Calculated properties

[PET-MAD-S 1.6 (machine-learned potential)] Pb3ZrHf2O9 (P4/mmm), at 2.5 GPa: mean atomic volume = 14 A^3/atom
[MACE-MPA-0 (machine-learned potential)] PtCo3GeSi3 (Pm), -1.2% biaxial strain in the (001) plane: elastic strain energy = 3.432 meV/atom, average in-plane stress (tensile positive) = -3.585 GPa
[rigid-ion Morse (force field)] α-PbO2-type SnO2 (Pbcn, no. 60): total energy with respect to the rutile-type structure = 21.98 meV/atom
[SevenNet-0 (machine-learned potential)] Cs2LiGaCl6 (Fm-3m, no. 225): formation energy per atom = -1.7 eV/atom
[PBEsol] Sc2In3Ga3O12 (R3): electron effective mass = 0.28 m₀
[HSE06] Ca2FeH6 (Fm-3m), on the lattice of Ca2OsH6: computed direct band gap = 3.836 eV
[rev-vdW-DF2] PbCdSe2 (P-6m2, no. 187): mean atomic volume = 35 A^3/atom
[PBE] C40 CrSi2, ε_biax = -2.25% in the (0001) plane: lattice constant a = 4.314 Å, c lattice constant = 6.450 Å, mass per unit volume = 5.184 g/cc, mean distance to the closest neighbouring atom = 2.483 Å, shortest Cr–X distance (X in the first shell) = 2.486 Å, maximum distance from Cr to its first-shell neighbors = 2.495 Å [measured: unstrained CrSi2 (P6222): density = 4.98 g/cm³ (300 K); unstrained CrSi2 (hexagonal, P6222): a = 4.431, c = 6.371 Å]
[LDA] YInN2 (P3m1, no. 156) (remark: doubtful: it includes the strain energy of another functional's geometry): formation energy per atom = -1.1 eV/atom
[r2SCAN] ZrTaW2N4 (P2/m, no. 10), at p = 2.5 GPa: density of states N(E) averaged over approximately EF ± 0.2 eV = 0.484 states/eV per atom
[PBE] BaCo9As3P2 (P6_3/mmc, no. 194): highest spin magnetic moment among all atomic sites = 0.000 μB
[GFN1-xTB (tight binding)] B6N5As (R32, no. 155): hole conductivity effective mass (directional harmonic mean) = 0.637 m₀
[LDA] In3GaSe3S (P3m1, no. 156), ε_biax = -4.5% in the (0001) plane: mean atomic volume = 25 A^3/atom
[PBEsol] ZrTaGe2 (Pmm2, no. 25), uniaxially strained by -1.6% along [010]: maximum distance from Ta to its first-shell neighbors = 3.117 Å, mean transverse strain ε_trans = 0.630 %
[PET-MAD-S 1.6 (machine-learned potential)] ordered Sn0.5Ge0.5 (I-4m2, no. 119), uniaxially strained by -1% along [110]: elastic strain energy = 0.741 meV/atom, applied uniaxial stress (σ > 0 for tension) = -0.999 GPa
[PBEsol] TiPdSi2 (Pmc2_1, no. 26): mean atomic volume = 14 A^3/atom
[optB88-vdW] W2Mo2Se3Te5 (Pm, no. 6), ε_biax = +0.75% in the (001) plane: density of states N(E) averaged over approximately EF ± 0.4 eV = 0.310 states/eV per atom
[PBEsol] FeCo2IrAl8 (P4/mmm), at 4 GPa: density of states N(E) averaged over approximately EF ± 0.4 eV = 0.555 states/eV per atom
[PBEsol] Au3Ag3Sn2 (Pmm2) (remark: doubtful): density of states N(E) averaged over approximately EF ± 0.2 eV = 0.310 states/eV per atom
[MS2] ordered GeS0.5Se1.5, 2D sheet (remark: doubtful: so small a gap may close between the k-points): computed bandgap = 0.0 eV
[PBE] Pb2HfTiO6 (I4/m, no. 87): mean atomic volume = 13 A^3/atom
[PET-OMat-S (machine-learned potential)] IrCoNiSi6 (I4mm): formation energy per atom = -0.4 eV/atom
[PBE+U] KGd2CuSe4 (Cmcm): lattice constant a = 4.161 Å, b lattice parameter = 14.23 Å, c lattice constant = 14.49 Å
[PBE] HfGeO4 (Cmmm), -1.5% biaxial strain in the (001) plane: computed direct band gap = 1.890 eV